Relaxed structures from a DFT study of these cases:
- N on O's site with added F near the interface of amorphous SiO2 on amorphous InGaZnO4
- N on O's site near the interface of amorphous SiO2 on amorphous InGaZnO4

They can include metastable forms and reference structures, such as a clean host or a free molecule. Learned potentials proposed many of the starting structures, and made any amorphous part.

A periodic cell (Ga20In20NO149Si35Zn20, charge +3, net moment 2 μB), relaxed in r2SCAN:
245
Lattice="11 0 0 0 11 0 0 0 26.3236" pbc="T T T"
Si 9.397 10.054 0.135
O 4.761 10.287 0.103
O 7.734 10.067 0.234
O 6.789 1.901 0.383
Zn 8.848 2.107 0.392
O 9.981 0.544 0.491
Zn 0.547 5.777 0.515
O 1.645 7.46 0.531
O 2.013 2.446 0.617
O 4.649 3.684 0.568
Ga 6.292 0.171 0.694
O 2.076 10.374 0.739
In 5.441 5.785 0.952
O 9.643 6.06 0.965
O 6.684 7.49 1.163
O 10.079 9.042 1.204
In 0.877 0.879 1.499
O 9.203 3.334 1.853
Zn 3.016 3.657 1.915
In 8.677 7.551 1.908
Ga 1.031 8.673 1.915
O 1.192 4.779 2.163
O 6.107 10.878 2.476
Ga 10.761 3.712 2.729
O 4.334 5.453 2.687
Zn 4.731 9.416 2.685
O 2.803 8.61 2.811
O 0.469 2.076 3.134
Zn 7.977 2.603 3.076
O 0.063 7.513 3.125
O 0.741 10.337 3.055
O 6.168 3.005 3.202
O 3.42 2.575 3.469
O 8.245 8.625 3.625
Zn 3.703 7.063 3.666
Zn 7.654 10.438 3.691
Ga 5.569 4.627 3.83
O 7.083 5.694 3.821
Zn 0.896 5.918 3.89
O 8.689 1.072 3.97
In 5.159 1.359 3.95
Ga 2.284 10.051 4.082
O 3.978 10.662 4.068
O 5.251 8.173 4.189
O 10.389 4.539 4.396
In 10.711 0.761 4.604
Zn 6.943 7.486 4.842
In 10.052 8.292 4.788
O 2.482 6.309 4.976
Ga 2.696 2.322 5.121
O 6.509 0.125 5.22
In 8.468 4.957 5.215
O 1.726 0.769 5.375
O 4.856 4.688 5.538
Zn 5.226 9.65 5.51
O 1.744 9.175 5.58
O 9.933 10.123 5.677
O 7.344 3.274 5.8
O 8.626 6.962 5.793
O 4.391 1.966 5.979
O 1.862 3.734 5.982
O 0.174 6.966 6.077
In 8.015 1.274 6.174
O 10.071 1.949 6.309
Zn 10.94 3.716 6.275
Ga 3.191 5.093 6.291
Ga 1.847 7.594 6.431
Ga 5.654 3.427 6.735
O 6.298 8.332 6.885
O 4.04 10.046 7.021
O 9.43 4.806 7.239
In 1.973 10.621 7.198
O 3.197 6.728 7.416
Ga 9.947 6.669 7.419
Ga 4.69 0.736 7.597
Zn 10.049 9.949 7.607
O 6.174 1.868 7.761
O 3.692 4.034 7.846
Zn 4.601 8.191 7.778
O 8.159 10.716 7.895
O 6.381 4.688 8.064
O 9.288 8.231 8.149
Ga 7.521 8.902 8.104
O 2.994 1.194 8.345
Zn 10.384 1.758 8.332
O 1.604 8.763 8.272
O 0.328 0.104 8.446
Ga 8.076 4.1 8.459
Ga 2.406 2.934 8.611
O 8.574 2.34 8.696
O 0.55 3.344 8.674
O 0.372 6.237 8.726
O 5.72 10.75 8.959
Ga 7.259 0.934 9.089
Zn 4.789 4.85 9.205
In 2.204 7.116 9.433
Ga 10.779 4.79 9.639
O 4.337 8.011 9.71
O 8.863 5.203 9.817
O 7.302 8.335 9.928
Zn 0.973 9.734 9.999
O 2.839 3.064 10.397
N 6.732 3.244 10.492
O 3.525 5.724 10.454
In 4.751 9.933 10.513
O 5.531 3.517 10.571
Ga 7.941 6.652 10.598
O 7.686 0.438 10.847
O 2.677 10.275 11.023
O 10.45 10.383 11.005
O 1.398 7.988 11.227
In 8.56 9.558 11.243
O 0.476 5.01 11.347
Ga 4.724 6.944 11.316
In 2.861 1.293 11.355
O 6.388 6.05 11.476
O 4.951 0.789 11.582
O 9.722 2.437 11.609
Zn 2.401 4.484 11.561
O 9.081 7.463 11.789
Ga 10.608 0.853 12.1
In 7.788 2.104 12.089
O 4.728 8.632 12.229
O 1.154 1.754 12.392
In 0.088 6.9 12.483
Zn 10.641 3.789 12.669
In 2.567 8.946 12.913
O 4.223 5.958 13.041
Si 5.093 1.319 13.133
O 5.976 2.712 13.077
O 7.547 9.51 13.118
In 5.912 4.782 13.174
O 3.583 1.631 13.52
O 2.272 4.325 13.541
O 9.983 5.441 13.64
O 9.844 10.978 13.586
O 1.95 6.99 13.694
Zn 8.487 7.898 13.772
Ga 5.716 9.219 13.769
O 10.385 8.365 13.898
O 1.317 10.209 13.927
O 5.89 0.19 13.96
Si 2.92 5.746 14.058
O 8.263 2.009 14.212
Zn 7.877 0.086 14.343
Si 10.811 9.863 14.34
In 1.82 2.294 14.369
O 10.801 2.837 14.371
O 6.508 7.681 14.502
O 3.998 9.237 14.632
O 6.462 5.094 15.05
Si 9.432 2.584 15.195
Si 9.681 5.426 15.244
O 8.573 6.628 15.478
O 3.442 5.657 15.575
Si 6.907 6.532 15.584
O 8.992 4.048 15.73
O 10.389 10.029 15.906
O 0.025 5.694 16.079
Si 4.008 9.598 16.235
O 1.996 1.992 16.302
O 9.737 1.565 16.407
O 5.409 10.389 16.434
O 7.906 10.78 16.464
O 2.757 10.47 16.718
Si 9.521 0.021 16.826
O 4.381 3.642 16.968
Si 3.526 5.01 17.078
O 6.479 6.911 17.069
O 4.176 8.264 17.107
Si 6.508 0.125 17.326
Si 2.435 0.927 17.396
O 6.241 1.718 17.354
O 2.005 4.791 17.581
Si 0.545 5.497 17.602
Si 4.943 2.504 17.979
Si 5.174 7.312 17.951
O 4.299 5.964 18.139
O 3.781 1.401 18.187
O 0.651 6.986 18.227
O 10.504 4.585 18.438
O 9.826 10.761 18.366
O 1.257 0.756 18.479
O 6.605 10.509 18.805
Si 10.845 0.704 19.237
O 10.051 2.106 19.319
O 5.792 8.025 19.275
O 5.401 3.175 19.373
O 2.664 8.116 19.57
Si 10.321 3.634 19.736
Si 1.209 7.408 19.676
Si 5.942 9.532 19.919
O 4.418 9.942 20.284
O 3.165 4.052 20.424
O 0.223 8.456 20.416
O 0.68 3.575 20.594
O 1.379 6.075 20.56
O 0.105 0.078 20.689
Si 4.747 3.887 20.662
O 9.103 4.194 20.664
Si 3.373 8.844 20.839
O 5.331 5.386 20.884
Si 1.8 4.609 21.061
O 6.767 9.656 21.292
Si 0.633 9.715 21.366
O 2.229 9.646 21.646
O 4.081 7.68 21.741
O 5 2.995 21.986
Si 5.036 6.421 22.092
Si 8.832 3.985 22.242
O 7.574 3.021 22.496
O 6.478 6.98 22.519
O 1.917 4.709 22.667
O 6.151 0.809 22.807
O 10.948 9.638 22.807
Si 6.841 10.345 22.778
O 10.211 3.453 22.898
O 8.925 8.004 22.892
Si 6.149 2.407 22.953
O 8.538 5.385 23.056
O 8.435 10.583 23.05
O 4.373 5.553 23.317
Si 7.874 6.858 23.275
Si 9.497 9.43 23.423
Si 2.928 5.039 23.867
O 6.191 9.426 23.921
O 5.804 2.84 24.491
Si 10.603 3.406 24.464
O 0.751 2.28 24.678
O 2.993 3.659 24.741
O 2.374 6.301 24.74
O 7.64 6.897 24.891
O 2.916 9.043 25.047
O 9.743 9.451 25.018
O 3.016 0.883 25.087
O 9.139 3.11 25.16
O 10.935 4.848 25.17
Si 2.25 2.332 25.325
In 6.24 8.41 25.645
In 8.756 5.206 25.661
Si 2.82 7.538 25.691
Si 3.183 10.443 25.863
Si 5.954 3.2 26.056
O 4.376 7.234 26.153
O 6.883 4.536 26.301

A periodic cell (Ga20In20NO149Si35Zn20, charge +1), relaxed in r2SCAN:
245
Lattice="11 0 0 0 11 0 0 0 26.3236" pbc="T T T"
Si 9.398 10.061 0.114
O 4.779 10.298 0.06
O 7.734 10.075 0.211
O 6.782 1.908 0.353
Zn 8.836 2.122 0.443
O 9.977 0.554 0.46
O 4.638 3.706 0.538
Zn 0.589 5.778 0.511
O 1.678 7.471 0.53
O 2.032 2.43 0.596
Ga 6.294 0.183 0.681
O 2.09 10.385 0.707
O 9.691 6.076 0.947
In 5.475 5.781 0.989
O 6.76 7.457 1.15
O 10.099 9.052 1.166
In 0.876 0.879 1.487
O 9.179 3.388 1.85
Zn 3.008 3.675 1.921
In 8.751 7.548 1.942
Ga 1.063 8.682 1.93
O 1.226 4.789 2.134
O 6.113 10.897 2.454
Ga 10.762 3.759 2.705
O 4.381 5.476 2.718
Zn 4.739 9.453 2.704
O 2.822 8.641 2.812
O 0.754 10.353 3.029
O 0.444 2.101 3.085
O 6.139 3.056 3.122
O 0.057 7.527 3.105
Zn 7.975 2.717 3.161
O 3.411 2.577 3.446
O 8.272 8.685 3.592
Zn 3.724 7.089 3.678
Zn 7.682 10.496 3.67
O 7.147 5.703 3.85
O 8.698 1.133 3.948
In 5.178 1.409 3.947
Ga 5.622 4.657 3.883
Zn 0.877 5.944 3.977
Ga 2.292 10.126 4.079
O 3.993 10.709 4.051
O 5.28 8.204 4.171
O 10.399 4.584 4.343
In 10.706 0.851 4.62
Zn 6.974 7.513 4.812
In 10.07 8.355 4.787
O 2.518 6.335 4.976
Ga 2.723 2.374 5.123
O 6.527 0.157 5.18
O 1.734 0.82 5.341
In 8.526 5.002 5.332
Zn 5.263 9.677 5.509
O 7.325 3.301 5.647
O 4.9 4.736 5.593
O 1.762 9.233 5.562
O 9.952 10.19 5.651
O 8.643 7.051 5.767
O 1.882 3.794 5.934
O 4.412 2.026 5.96
O 0.226 7.039 6.019
In 7.997 1.328 6.187
O 10.045 1.998 6.33
Zn 10.989 3.764 6.339
Ga 3.224 5.141 6.342
Ga 1.891 7.659 6.424
Ga 5.763 3.488 6.766
O 6.322 8.366 6.858
O 4.061 10.091 6.989
O 9.621 4.879 7.16
In 1.987 10.672 7.189
Ga 10.043 6.679 7.402
O 3.237 6.812 7.396
Ga 4.698 0.79 7.564
Zn 10.091 10.01 7.588
O 6.258 1.844 7.659
Zn 4.652 8.24 7.805
O 3.604 4.106 7.905
O 8.165 10.713 7.858
Ga 7.619 8.867 8.03
O 9.391 8.265 8.084
O 6.331 4.584 8.215
O 1.606 8.822 8.247
O 2.997 1.246 8.281
O 0.338 0.185 8.419
Zn 10.313 1.81 8.375
Ga 2.363 2.948 8.627
O 0.527 3.352 8.677
O 0.461 6.27 8.697
O 8.515 2.326 8.831
O 5.647 10.863 8.979
Ga 7.268 0.864 9.093
Ga 7.704 3.936 9.269
Zn 4.708 4.591 9.425
In 2.232 7.184 9.429
Ga 10.76 4.843 9.566
O 8.903 5.336 9.737
O 4.327 8.084 9.712
O 7.379 8.406 9.841
Zn 0.989 9.791 9.991
O 2.838 3.072 10.401
O 3.433 5.798 10.491
In 4.753 9.983 10.545
Ga 7.942 6.729 10.576
O 7.628 0.385 10.857
O 5.427 3.707 10.958
N 6.932 3.714 11.005
O 2.666 10.332 10.998
O 10.453 10.43 10.955
O 1.371 8.036 11.227
In 8.59 9.569 11.235
O 0.43 4.996 11.313
Ga 4.679 6.977 11.325
In 2.891 1.329 11.425
O 6.399 6.363 11.489
O 9.649 2.386 11.638
Zn 2.359 4.512 11.551
O 4.96 0.779 11.681
O 9.122 7.494 11.768
Ga 10.587 0.864 12.1
In 7.651 2.083 12.097
O 4.65 8.674 12.246
O 1.135 1.782 12.388
In 0.093 6.876 12.467
Zn 10.559 3.759 12.621
In 5.986 4.668 12.855
In 2.542 8.94 12.908
O 4.285 5.973 13.038
O 7.522 9.466 13.065
Si 5.055 1.24 13.269
O 5.907 2.592 13.371
O 2.34 4.296 13.533
O 9.836 10.903 13.549
O 3.501 1.41 13.617
O 9.974 5.408 13.616
O 1.965 6.944 13.66
Zn 8.469 7.88 13.749
Ga 5.673 9.173 13.772
O 10.384 8.306 13.932
O 1.302 10.175 13.949
O 5.852 0.065 14.049
Si 2.992 5.733 14.02
O 8.28 1.914 14.216
Zn 7.858 0.023 14.284
Si 10.797 9.816 14.335
In 1.807 2.319 14.366
O 10.786 2.833 14.376
O 6.525 7.777 14.618
O 3.949 9.173 14.671
O 6.457 5.11 14.779
Si 9.414 2.542 15.184
Si 9.639 5.379 15.207
Si 6.867 6.459 15.493
O 8.543 6.581 15.451
O 3.435 5.658 15.576
O 8.949 4.005 15.709
O 10.366 10.008 15.9
O 10.98 5.639 16.063
O 1.953 1.927 16.3
Si 3.98 9.541 16.256
O 9.729 1.548 16.425
O 5.351 10.365 16.504
O 7.885 10.75 16.469
Si 9.496 0 16.812
O 2.725 10.396 16.776
O 4.362 3.615 16.951
O 6.421 6.69 17.021
Si 3.505 4.984 17.056
O 4.187 8.202 17.118
Si 6.496 0.095 17.325
Si 2.412 0.879 17.393
O 6.229 1.69 17.364
O 1.98 4.745 17.554
Si 0.519 5.444 17.568
Si 5.181 7.218 17.918
Si 4.92 2.474 17.956
O 3.757 1.377 18.178
O 4.245 5.915 18.168
O 0.618 6.934 18.204
O 10.497 4.536 18.436
O 9.815 10.727 18.355
O 1.254 0.727 18.508
O 6.628 10.482 18.811
Si 10.828 0.663 19.23
O 5.84 7.962 19.221
O 10.037 2.065 19.338
O 5.373 3.148 19.356
O 2.638 8.061 19.536
Si 1.181 7.363 19.644
Si 10.318 3.593 19.735
Si 5.95 9.469 19.876
O 4.415 9.869 20.214
O 0.205 8.42 20.387
O 3.157 4.044 20.451
O 0.674 3.541 20.602
O 1.343 6.044 20.55
O 0.077 0.034 20.687
Si 4.741 3.857 20.651
O 9.1 4.159 20.661
Si 3.364 8.792 20.788
O 5.353 5.345 20.875
Si 1.781 4.59 21.067
O 6.734 9.602 21.277
Si 0.627 9.672 21.342
O 2.228 9.605 21.599
O 4.079 7.636 21.697
O 5.001 2.953 21.966
Si 5.04 6.388 22.071
Si 8.827 3.954 22.238
O 7.574 2.983 22.491
O 6.473 6.953 22.516
O 1.89 4.722 22.673
O 6.154 0.773 22.802
O 10.963 9.58 22.793
Si 6.846 10.307 22.751
Si 6.145 2.374 22.945
O 10.202 3.425 22.902
O 8.925 7.975 22.87
O 8.529 5.36 23.026
O 8.449 10.554 22.974
O 4.365 5.525 23.289
Si 7.875 6.83 23.265
Si 9.498 9.404 23.394
Si 2.923 5.029 23.862
O 6.237 9.388 23.914
O 5.791 2.828 24.472
Si 10.602 3.393 24.47
O 0.752 2.265 24.665
O 2.992 3.639 24.711
O 2.406 6.293 24.753
O 7.662 6.874 24.879
O 3.023 0.874 25.044
O 2.943 9.032 25.031
O 9.722 9.46 24.987
O 9.146 3.1 25.179
O 10.949 4.838 25.158
Si 2.253 2.316 25.309
In 8.77 5.193 25.695
Si 2.857 7.537 25.699
In 6.288 8.401 25.663
Si 3.199 10.442 25.84
Si 5.943 3.206 26.039
O 4.412 7.234 26.162
O 6.879 4.537 26.271

A periodic cell (FGa20In20NO149Si35Zn20, charge +6), relaxed in r2SCAN:
246
Lattice="11 0 0 0 11 0 0 0 26.3236" pbc="T T T"
Si 9.398 10.049 0.079
O 6.779 1.862 0.339
Zn 8.808 2.066 0.322
Zn 0.65 5.708 0.29
O 7.745 10.038 0.281
O 4.632 10.232 0.341
O 9.966 0.528 0.495
O 1.696 7.386 0.503
Ga 6.264 0.132 0.615
O 2.073 2.374 0.588
O 4.718 3.659 0.62
O 1.943 10.254 0.688
O 9.767 5.933 0.947
In 5.559 5.758 0.99
O 6.832 7.43 1.145
O 10.155 9.018 1.091
In 0.868 0.882 1.429
Ga 0.993 8.68 1.729
O 9.179 3.241 1.839
Zn 3.052 3.624 1.847
In 8.857 7.501 1.842
O 1.248 4.733 2.03
O 6.081 10.961 2.435
Zn 4.611 9.464 2.458
Ga 10.761 3.736 2.604
O 4.318 5.398 2.661
O 2.719 8.473 2.744
O 0.727 10.357 3.031
O 0.464 2.095 3.088
Zn 7.993 2.555 3.076
O 0.018 7.588 3.108
O 6.234 2.884 3.528
Zn 1.067 6.046 3.485
O 8.367 8.719 3.487
Zn 7.598 10.437 3.514
O 3.395 2.675 3.56
O 7.043 5.588 3.601
Zn 3.708 6.997 3.63
Ga 5.515 4.544 3.79
In 5.044 1.255 3.899
O 3.811 10.616 3.942
O 5.221 8.194 3.975
Ga 2.223 9.789 3.997
O 8.703 1.083 4.138
O 10.394 4.635 4.224
In 10.743 0.644 4.433
Zn 6.944 7.5 4.403
In 10.028 8.271 4.892
In 8.463 5.08 5.044
O 2.429 6.229 4.952
O 6.423 10.963 5.139
Ga 2.6 2.338 5.16
O 4.929 4.652 5.543
O 1.466 9.123 5.514
Zn 5.183 9.475 5.465
O 1.466 0.965 5.585
O 8.44 7.048 5.561
O 9.832 10.217 5.793
Zn 0.377 4.77 5.932
O 4.33 1.859 5.959
In 8.072 0.604 6.186
O 7.365 3.531 6.184
O 0.106 6.816 6.207
O 1.973 3.747 6.336
Ga 3.356 5.174 6.355
Ga 1.768 7.584 6.51
Ga 5.505 3.226 6.671
O 3.875 9.998 6.847
O 6.171 8.24 6.895
O 9.67 4.801 6.969
In 1.821 10.582 7.195
O 3.227 6.732 7.379
Ga 4.528 0.643 7.535
O 9.278 1.707 7.544
Ga 8.678 3.381 7.475
O 6.138 1.743 7.798
O 4 3.932 7.842
Ga 10.062 6.519 7.839
Zn 9.996 9.927 7.794
Zn 4.533 8.254 7.856
O 9.3 8.153 7.987
O 7.984 10.432 7.998
Ga 7.488 8.591 8.072
O 1.56 8.65 8.16
O 2.877 1.194 8.286
Ga 2.266 2.951 8.366
O 6.56 4.867 8.649
O 0.321 10.973 8.638
O 0.712 5.956 8.657
O 0.434 3.159 8.906
O 5.39 10.569 8.884
Ga 6.925 0.56 9.065
O 7.95 3.315 9.299
Zn 10.386 1.529 9.353
N 6.839 3.928 9.387
O 9.198 5.708 9.509
In 2.241 7.144 9.515
Zn 4.318 4.431 9.664
Ga 10.843 4.732 9.727
O 4.275 7.952 9.767
O 7.352 8.331 9.93
O 2.879 3.161 10.222
O 6.039 3.486 10.238
Zn 0.907 9.721 10.181
Ga 8.022 6.673 10.63
In 4.635 9.85 10.613
O 7.621 0.501 10.724
O 3.39 5.743 10.676
O 10.349 10.523 11.027
O 2.616 10.288 11.092
In 2.862 1.338 11.206
O 1.284 8.035 11.194
O 9.77 2.268 11.293
In 8.522 9.59 11.316
O 4.939 0.805 11.411
O 0.409 4.999 11.434
O 6.417 6.049 11.385
Ga 4.743 6.876 11.433
Zn 2.259 4.381 11.66
O 9.079 7.522 11.873
In 7.82 2.153 12.014
F 8.15 4.269 12.219
Ga 10.677 0.878 12.277
O 1.197 1.861 12.251
O 4.719 8.598 12.293
Zn 10.342 3.862 12.622
In 0.115 6.931 12.556
O 5.958 2.739 12.798
Si 5.084 1.354 12.979
In 2.586 8.991 13.045
O 4.416 5.893 13.115
In 6.234 4.808 13.202
O 7.539 9.559 13.166
O 3.571 1.687 13.335
O 2.343 4.352 13.588
O 2.094 6.988 13.589
O 9.802 10.987 13.646
O 10.085 5.513 13.713
O 5.829 0.229 13.847
Ga 5.726 9.215 13.829
Zn 8.519 7.939 13.852
O 1.272 10.32 13.876
O 10.434 8.394 13.953
O 8.208 2.043 14.147
O 10.722 2.696 14.133
Si 3.064 5.755 14.066
In 1.841 2.36 14.293
Zn 7.782 0.148 14.41
Si 10.807 9.9 14.399
O 6.571 7.682 14.52
O 4.018 9.233 14.686
Si 9.423 2.572 15.122
O 6.508 5.105 15.143
Si 9.748 5.473 15.302
O 8.617 6.648 15.547
O 3.474 5.744 15.611
O 9.096 4.045 15.68
Si 6.949 6.551 15.653
O 10.423 10.038 15.962
O 0.096 5.744 16.113
O 2.01 2.041 16.212
O 9.754 1.567 16.329
Si 4.035 9.642 16.291
O 5.449 10.433 16.406
O 7.917 10.811 16.48
O 2.77 10.53 16.682
Si 9.533 0.049 16.846
O 4.425 3.69 16.945
Si 3.57 5.053 17.097
O 6.505 7.001 17.107
O 4.201 8.343 17.203
Si 2.437 0.998 17.34
Si 6.52 0.15 17.364
O 6.262 1.742 17.382
O 2.055 4.814 17.608
Si 0.605 5.534 17.638
Si 4.959 2.551 17.969
Si 5.2 7.354 18.01
O 3.774 1.464 18.144
O 4.345 5.995 18.164
O 0.702 7.012 18.277
O 1.236 0.838 18.389
O 10.534 4.621 18.426
O 9.822 10.814 18.388
O 6.598 10.513 18.834
Si 10.87 0.762 19.222
O 10.055 2.148 19.303
O 5.397 3.226 19.367
O 5.815 8.031 19.35
Si 10.345 3.669 19.717
Si 1.214 7.439 19.739
O 2.694 8.093 19.651
Si 5.939 9.546 19.965
O 4.416 9.96 20.316
O 3.188 4.199 20.413
O 0.239 8.534 20.422
O 0.708 3.602 20.573
Si 4.759 3.956 20.649
O 9.116 4.226 20.633
O 0.208 0.159 20.665
O 1.309 6.127 20.673
O 5.411 5.425 20.915
Si 3.394 8.854 20.901
Si 1.798 4.651 21.074
O 6.731 9.646 21.365
Si 0.673 9.787 21.364
O 2.251 9.658 21.71
O 4.123 7.707 21.819
O 4.963 3.035 21.969
Si 5.075 6.438 22.126
Si 8.839 3.967 22.193
O 7.549 3.053 22.465
O 6.493 7.002 22.645
O 1.938 4.649 22.691
O 6.109 0.842 22.795
O 10.199 3.356 22.834
O 8.952 8.039 22.819
O 10.939 9.751 22.788
Si 6.804 10.386 22.819
Si 6.122 2.44 22.91
O 8.607 5.374 23.03
O 8.4 10.621 23.064
Si 7.964 6.853 23.237
O 4.406 5.529 23.328
Si 9.489 9.476 23.36
Si 2.988 4.946 23.856
O 6.159 9.572 24.069
Si 10.627 3.326 24.381
O 5.796 2.862 24.465
O 0.776 2.208 24.658
O 3.062 3.55 24.719
O 2.448 6.155 24.828
O 7.814 6.899 24.878
O 10.967 4.787 25.048
O 2.973 8.946 25.049
O 9.708 9.454 24.967
O 3.016 0.771 25.096
O 9.177 3.065 25.126
Si 2.282 2.246 25.279
In 8.82 5.157 25.6
In 6.373 8.3 25.596
Si 2.912 7.442 25.695
Si 3.138 10.342 25.874
Si 5.976 3.19 26.019
O 4.468 7.193 26.191
O 6.938 4.503 26.277

A periodic cell (FGa20In20NO149Si35Zn20, charge +6), relaxed in r2SCAN:
246
Lattice="11 0 0 0 11 0 0 0 26.3236" pbc="T T T"
O 6.993 4.515 -0.002
Si 9.447 10.065 0.067
Zn 8.851 2.041 0.286
Zn 0.702 5.704 0.272
O 7.801 10.06 0.311
O 6.826 1.87 0.35
O 4.672 10.241 0.361
O 10.039 0.533 0.478
Ga 6.31 0.142 0.635
O 2.113 2.373 0.587
O 1.768 7.367 0.558
O 4.782 3.659 0.691
O 1.979 10.249 0.692
O 9.823 5.89 0.933
O 10.241 9.021 1.037
In 5.707 5.751 1.178
O 6.948 7.445 1.21
In 0.924 0.887 1.461
Ga 1.038 8.703 1.732
O 9.205 3.174 1.826
Zn 3.041 3.688 1.801
In 9.004 7.512 1.811
O 1.231 4.736 2.049
Zn 4.536 9.571 2.418
O 6.117 10.982 2.453
Ga 10.745 3.739 2.621
O 4.185 5.45 2.625
O 2.691 8.511 2.797
Zn 7.952 2.565 3.023
O 0.677 10.362 3.023
O 0.551 2.133 3.124
O 0 7.581 3.097
Zn 1.135 6.095 3.44
O 8.404 8.76 3.41
O 6.779 5.476 3.452
Zn 7.641 10.464 3.494
O 6.24 2.842 3.623
O 3.535 2.954 3.632
Zn 3.719 7.053 3.637
O 3.585 10.913 3.57
Ga 5.191 4.362 3.775
O 5.194 8.31 3.929
In 5.087 1.201 3.97
Zn 6.909 7.447 4.014
Ga 2.203 9.867 4.013
O 8.7 1.112 4.145
O 10.224 4.571 4.217
In 10.735 0.664 4.423
In 8.248 5.013 4.935
In 9.941 8.234 4.885
O 2.417 6.288 4.956
Ga 2.582 2.39 5.106
O 6.437 10.915 5.17
O 8.299 6.991 5.331
O 1.494 0.971 5.54
O 1.486 9.159 5.522
O 4.89 4.683 5.587
Zn 5.39 9.328 5.585
O 9.821 10.21 5.776
Zn 0.267 4.77 5.857
O 4.3 1.859 5.953
In 8.092 0.611 6.188
O 7.308 3.518 6.199
O 0.06 6.836 6.185
O 1.904 3.781 6.269
Ga 3.287 5.175 6.362
Ga 1.737 7.59 6.484
Ga 5.452 3.235 6.686
O 3.902 10.003 6.766
O 9.6 4.839 6.952
O 6.133 8.161 7.004
In 1.819 10.589 7.177
O 3.171 6.724 7.399
Ga 4.513 0.63 7.521
Ga 8.64 3.414 7.472
O 9.241 1.738 7.563
O 6.086 1.753 7.822
Ga 10.031 6.498 7.835
Zn 9.99 9.886 7.769
O 3.91 3.913 7.854
O 9.238 8.124 7.868
Zn 4.449 8.257 7.88
O 7.966 10.436 8.001
Ga 7.458 8.603 8.124
O 1.559 8.66 8.156
O 2.86 1.172 8.283
Ga 2.241 2.928 8.395
O 6.492 4.856 8.649
O 0.292 10.963 8.606
O 0.673 5.959 8.658
O 0.416 3.152 8.92
O 5.37 10.553 8.884
Ga 6.9 0.567 9.067
Zn 10.356 1.513 9.342
O 7.916 3.338 9.306
N 6.797 3.931 9.399
O 9.175 5.718 9.529
In 2.204 7.138 9.519
Zn 4.284 4.429 9.666
Ga 10.82 4.731 9.737
O 4.24 7.959 9.794
O 7.375 8.353 9.969
O 2.863 3.145 10.245
Zn 0.902 9.738 10.173
O 6.009 3.49 10.261
In 4.624 9.856 10.628
O 7.61 0.518 10.724
O 3.364 5.741 10.684
Ga 8.014 6.681 10.664
O 10.346 10.569 11.01
O 2.603 10.292 11.107
In 2.855 1.336 11.245
O 1.258 8.047 11.191
O 9.754 2.295 11.31
In 8.53 9.618 11.345
O 4.934 0.804 11.435
O 0.396 5.007 11.439
O 6.4 6.062 11.395
Ga 4.719 6.879 11.44
Zn 2.24 4.375 11.673
O 9.077 7.536 11.898
In 7.805 2.168 12.022
F 8.133 4.287 12.236
Ga 10.667 0.908 12.284
O 1.189 1.885 12.271
O 4.713 8.605 12.309
Zn 10.331 3.875 12.637
In 0.11 6.941 12.566
O 5.948 2.746 12.82
Si 5.079 1.359 13.002
O 4.404 5.9 13.123
In 2.585 9.002 13.065
In 6.222 4.821 13.215
O 7.538 9.573 13.187
O 3.564 1.688 13.36
O 2.331 4.361 13.602
O 2.089 6.999 13.597
O 9.801 10.992 13.64
O 10.086 5.523 13.729
Ga 5.724 9.221 13.842
O 5.824 0.235 13.873
Zn 8.522 7.954 13.874
O 1.276 10.338 13.889
O 10.44 8.407 13.968
Si 3.055 5.762 14.078
O 8.204 2.051 14.16
O 10.714 2.707 14.15
In 1.832 2.373 14.313
Zn 7.777 0.16 14.432
Si 10.809 9.916 14.406
O 6.572 7.691 14.534
O 4.019 9.24 14.705
Si 9.415 2.584 15.138
O 6.507 5.116 15.153
Si 9.749 5.483 15.318
O 3.474 5.747 15.62
O 8.619 6.659 15.561
O 9.089 4.059 15.694
Si 6.951 6.561 15.666
O 10.427 10.061 15.967
O 0.098 5.747 16.13
O 2.022 2.053 16.228
O 9.748 1.584 16.347
Si 4.04 9.649 16.31
O 5.454 10.437 16.431
O 7.921 10.817 16.497
O 2.775 10.539 16.698
Si 9.537 0.063 16.862
O 4.439 3.697 16.959
Si 3.579 5.058 17.108
O 6.51 7.008 17.121
O 4.204 8.347 17.219
Si 6.527 0.155 17.386
Si 2.446 1.007 17.355
O 6.271 1.747 17.4
O 2.066 4.811 17.618
Si 0.616 5.53 17.652
Si 4.968 2.558 17.986
Si 5.206 7.361 18.026
O 3.783 1.472 18.158
O 4.351 6.001 18.176
O 0.715 7.005 18.298
O 1.243 0.85 18.399
O 10.547 4.616 18.44
O 9.831 10.825 18.401
O 6.613 10.521 18.856
Si 10.882 0.768 19.239
O 10.07 2.154 19.335
O 5.405 3.227 19.386
O 5.825 8.04 19.364
Si 10.365 3.676 19.741
O 2.71 8.088 19.663
Si 1.229 7.437 19.758
Si 5.945 9.555 19.984
O 4.417 9.967 20.315
O 0.254 8.538 20.428
O 3.21 4.208 20.456
O 0.731 3.616 20.594
O 9.133 4.24 20.649
O 0.23 0.161 20.676
Si 4.782 3.958 20.675
O 1.327 6.136 20.707
O 5.441 5.426 20.926
Si 3.41 8.853 20.91
Si 1.818 4.661 21.112
O 6.713 9.655 21.396
Si 0.693 9.787 21.373
O 2.269 9.652 21.723
O 4.151 7.712 21.824
O 4.997 3.037 21.995
Si 5.102 6.442 22.135
Si 8.863 3.966 22.208
O 7.581 3.042 22.481
O 1.96 4.663 22.732
O 6.518 7.002 22.66
O 10.233 3.357 22.827
O 8.972 8.036 22.812
O 10.958 9.751 22.794
O 6.122 0.846 22.862
Si 6.152 2.447 22.947
Si 6.817 10.387 22.852
O 8.421 10.627 23.042
O 8.627 5.369 23.058
O 4.433 5.533 23.333
Si 7.988 6.856 23.253
Si 9.502 9.478 23.348
Si 3.034 4.934 23.886
O 6.215 9.559 24.116
Si 10.677 3.325 24.37
O 5.841 2.902 24.496
O 0.823 2.204 24.645
O 3.121 3.523 24.723
O 2.532 6.115 24.913
O 7.853 6.905 24.895
O 0.018 4.784 25.032
O 9.706 9.458 24.953
O 3.049 0.749 25.098
O 9.224 3.064 25.113
O 3.051 8.905 25.095
Si 2.323 2.228 25.277
In 8.858 5.147 25.584
In 6.412 8.279 25.65
Si 3.007 7.409 25.772
Si 3.179 10.325 25.884
Si 6.019 3.214 26.056
O 4.56 7.172 26.287
